Calculated properties

We ran r²SCAN+rVV10 on an O dangling bond (backed by three Hf) with Cl in place of the O near the interface of amorphous HfO2 on monolayer WS2 (a-HfO2 side of interface 2, d = 1.5 Å) (remark: one site in one model; not checked against measurements) and found that its passivation reaction energy (negative if exothermic) exchanging atoms with Cl2 molecules and O2 molecules (Fermi level at mid-gap of monolayer WS2) is 0.29 eV.